DFT results

According to r²SCAN, a (101)-oriented surface of MnFe2Co3 intermetallic [P4/mmm, No. 123] has a workfunction of 4.0 eV. At the r²SCAN level, FeRh4 intermetallic [I4/m, No. 87] shows a largest atomic magnetic moment of 3.34 μ_B, a Js of 0.00 T, an absolute value of the spin polarization at EF of 0.00 % and an energy of the lowest non-ferromagnetic order relative to the ferromagnetic state of -44 meV per magnetic atom.